Calculated properties

β-Ga2O3 (C2/m) with I on 5.56% of the O sites (3.2×10²¹ cm⁻³), periodic array of neutral dopants, site beside 3 Ga (1 of them tetrahedral), at the undoped r2SCAN lattice | r2SCAN meta-GGA (remark: the same calculation in HSE06 missed its lab check) | change from spin-orbit coupling in the optical effective mass (undoped host with as many electrons in rigid bands) 0.0 %
P-4m2 GaAlAs2 with 3.4×10²⁰ Si atoms/cm³ occupying 3.12% of the Al positions, long-range-ordered alloy, regularly spaced neutral dopants, constrained to the pristine r2SCAN cell | r2SCAN meta-GGA (remark: the same calculation in HSE06 missed its lab check) | change from spin-orbit coupling in the optical effective mass (undoped host with as many electrons in rigid bands) 0.0 %